Compound; Space group; Case; Method; Remark; Result; expt.
InSn; No. 11; -; PBEsol; -; calculated energy gap 0.0 eV; InSn (phase not stated): band gap 0 eV (a metal, no gap)
ReTiMo2Te8; Pmm2; -; M06-SX; -; calculated energy gap 0.0 eV; -
Hf3MnO; No. 221; -; HSE06; -; compression modulus 145 GPa; -
Cd3AsBr3; No. 6; -; DD-RSH-CAM; -; calculated energy gap 2.3 eV; -
Cs3AuC4N4; No. 161; -; r²SCAN; -; "mean electronic dielectric constant ε∞ 2.570; direction-averaged n(0) 1.603; birefringence (ne − no) -0.002"; -
Cd2HgS2Se; No. 1; -; LDA; -; volume 21 Å³/atom; -
HfSeTe; No. 216; -; PET-OMAD-S (machine-learned potential); without LO-TO splitting; top zone-centre optical mode 197 cm⁻¹; -
Al3B3As4Sb2; No. 156; under biaxial strain of +1.5% in the (0001) plane; SevenNet-l3i5+D3(BJ) (machine-learned potential); without LO-TO splitting; top zone-centre optical mode 698 cm⁻¹; -
BeZnS2; No. 115; -; r²SCAN; -; "Tr(κL)/3 at room temperature 27.46 W/m-K; in-plane (⊥ c) lattice thermal conductivity at room temperature 31.13 W/m-K; κph ∥ c at room temperature 20.12 W/m-K; average lattice thermal conductivity of the isotopically pure crystal at room temperature 30.08 W/m-K"; -
AuCu4In; No. 216; -; TM; -; formation energy from the elements 0.0 eV atom⁻¹; -
Pt4GaSn; No. 123; -; HSE12s+SOC; -; volume 18 Å³/atom; -
Zr2ZnAl; Pmmm; -; PBEsol; -; softest optical mode frequency at q = 0 (negative if unstable) 123.2 cm⁻¹; -